Simulation summary

Task: estimate the r2SCAN meta-GGA result for B on C's site near the interface of SiO2 on 4H-SiC(11-20) (2.2 Å into the 4H-SiC from interface 1) (remark: one site in one model; a metastable level in HSE06; includes a wider rearrangement of the stack; the same calculation in HSE06 missed its lab check).
Answer: thermodynamic charge-state transition energy (+1/0) measured from the valence band top of 4H-SiC 0.77 eV and thermodynamic charge-state transition energy (0/-1) measured from the valence band top of 4H-SiC 0.73 eV